First-principles data

| Crystal | Space group | System | Functional | Remark | DFT-r2SCAN energy of side-by-side CH4 dissociation products [eV] |
|---|---|---|---|---|---|
| Hf2GeC | P63/mmc | (10-10) surface | r2SCAN | on (10−10), C next to Hf, H to C | 0.62 |
| Sc-Co-Cu-Sn compound Sc2CoCuSn2 | Pmc21 | (0 1 1) surface | r2SCAN | on the Sc2Sn side of (011), C next to Sc, H to Co and Sc | -0.05 |